Computed values

DFT-HSE06 run on monoclinic hafnium oxide, complex formed by Ba replacing Hf and Si replacing Hf (Ba_Hf–Si_Hf) finished: metastable double acceptor level (−1/−2) above E_v = 1.84 eV, metastable double acceptor level (−1/−2) below E_c = 3.85 eV
DFT-HSE06 run on monoclinic ZrO2 (P21/c), N on O's site next to Ta on Zr's site finished: metastable transition level (+5/+4) above E_v = 1.39 eV, metastable transition level (+5/+4) below E_c = 3.82 eV, metastable transition level (+4/+3) above E_v = 1.07 eV, metastable transition level (+4/+3) below E_c = 4.14 eV, metastable triple donor level (+3/+2) above E_v = 1.75 eV, metastable triple donor level (+3/+2) below E_c = 3.46 eV
DFT-r2SCAN run on α-Al2O3 (R-3c), C on O's site next to Si on Al's site finished: metastable transition level (+4/+3) above E_v = 0.60 eV, metastable double acceptor level (−1/−2) above E_v = 7.07 eV, metastable triple acceptor level (−2/−3) above E_v = 6.55 eV
PBE0 run on HZO (HfZrO4) (Pc), complex formed by La replacing Zr and Ta replacing Hf (La_Zr–Ta_Hf), atomically ordered alloy finished: metastable double acceptor level (−1/−2) above E_v = 5.57 eV, metastable triple acceptor level (−2/−3) above E_v = 5.53 eV